Calculated properties

[HSE06@PBE] PbMg2SeTe2 in Imm2, +2% uniaxial strain along [010]: theoretical lowest direct bandgap = 2.176 eV